## Cs2TeI4(101) [I4/mmm], 12.9 Å film
HISS results
calculated band gap: 2.89 eV

## Mn2Co4ZnIn [P4/mmm]
HSE results
calculated band gap: 0.00 eV

## PtSeS [P3m1]
SCAN+rVV10 results
calculated band gap: 0.57 eV

## RbGdO2(11-20) [R-3m], 5.3 Å film
HSE results
calculated band gap: 2.42 eV

## AuAl [P4/nmm]
LDA (VWN) results
calculated band gap: 0.00 eV
observed: AuAl (phase not stated): band gap 0 eV (metallic, no gap)

## In6TeSeF14 [Cm]
B3LYP results
calculated band gap: 3.48 eV

## Rh3NiAl6(11-20) [P3m1], 8.2 Å film
r²SCAN results
calculated band gap: 0.00 eV

## Ga5Ge [Cmmm], (010) surface, 6.0 Å film
DFT-LDA results
calculated band gap: 0.00 eV

## Na4CdHgSn2Se8 [P-42m]
HSE results
calculated band gap: 2.14 eV

## CdSn4Te5(100) [I4], 9.8 Å film
GGA-PBEsol results
remark: doubtful: the gap is so narrow that the bands may be crossed or inverted
calculated band gap: 0.13 eV

## AgCd2AlSe4(100) [I-42m], 12.0 Å film
DFT-LDA results
calculated band gap: 0.72 eV

## LaPt2Ga(11-20) [P63/mmc], 10.9 Å film
HISS results
calculated band gap: 0.00 eV

## AlSiP3(100) [Pnma], 11.7 Å film
HSE results
remark: doubtful: the cells may differ in a second way, such as a distortion that only some of them made, so their differences needn't come from the stated change
calculated band gap: 0.69 eV

## Fe3Ni2 [Pmna], (001) surface, 11.3 Å film
GGA-PBEsol results
calculated band gap: 0.00 eV

## ordered AgTe0.5S0.5(100) [Cmc21], 4.4 Å film
DFT-LDA results
calculated band gap: 1.21 eV

## Pd2NiTe2(010) [Ibam], 5.6 Å film
PBEsol+DMFT results
calculated band gap: 0.00 eV

## La3Ag2Zn, (110) film, about 11 Å thick ({110} on the underlying cubic axes), with Y for the outermost La
HSE results
calculated band gap: 0.00 eV

## sodium hexachlorozirconate(IV) [R-3]
evGW0@r2SCAN results
calculated band gap: 6.84 eV

## Ag9Cu(110) [P4/m], 18.0 Å film
HSE results
calculated band gap: 0.00 eV

## Mg5Pd(110) [P4/mmm], 9.1 Å film
HSE results
calculated band gap: 0.00 eV

## LaPtRhGe2, (100) film, about 8 Å thick (on the ordered crystal's own axes), with Ir for the outermost Pt
r²SCAN results
calculated band gap: 0.00 eV

## MnAg8Cu2 [C2/m]
HSE results
calculated band gap: 0.00 eV

## Sc4Au3Ge(10-10) [R-3m], 5.5 Å film
r²SCAN results
calculated band gap: 0.00 eV

## In3Al2As4Sb(010) [Imm2], 8.5 Å film
GGA-PBEsol results
calculated band gap: 0.68 eV

## Sc2Co3Si [P63/mmc]
DFT-LDA results
calculated band gap: 0.00 eV

## indium orthoarsenate(110) [I41/amd], 9.7 Å film
r2SCAN+rVV10 results
calculated band gap: 2.53 eV

## InBN2 [I-42d], (110) surface, 7.9 Å film
HSEsol results
calculated band gap: 1.82 eV

## ZrPtGe(001) [Pnma], 7.7 Å film
HSE results
calculated band gap: 0.00 eV

## NiAu2(110) [I4/mmm], 4.0 Å film
HSE results
calculated band gap: 0.00 eV

## CaNi2P4 [Fddd]
HISS results
calculated band gap: 0.00 eV

## GaSe2 [P-1], sheet, 1 layer
r2SCAN+D3(BJ) results
calculated band gap: 1.08 eV

## LaPdSb2, (100) film, about 9 Å thick, with Sn for the outermost Sb
HSE results
calculated band gap: 0.00 eV